rev-vdW-DF2 gives cyclo[C(CH3)CH2CH2CH2CH2CH]* → cyclo[C(CH3)CH2CH2CH2CHCH]* + H* on Mo(110) a carbon-hydrogen distance in the activated complex (bond being broken) of 1.52 Å, an imaginary frequency of the transition state (magnitude, rigid slab) of 869 cm^-1, a net QTAIM charge on the adsorbate in the transition state of -0.83 e and a ΔE_ZPE‡ for the forward reaction of -0.13 eV.
rev-vdW-DF2 predicts that the surface reaction cyclo[C(CH(CH3)2)CH2CH2CH(CH3)CH2CH2](a) → cyclo[C(CH(CH3)2)CH2CH2CH(CH3)CH2CH](a) + H(a) on the Ru(0001) facet has a carbon-hydrogen distance in the activated complex (bond being broken) of 1.18 Å, an imaginary frequency of the transition state (magnitude, rigid slab) of 261 cm^-1, a net QTAIM charge on the adsorbate in the transition state of -0.07 e and a ΔE_ZPE‡ for the forward reaction of -0.05 eV.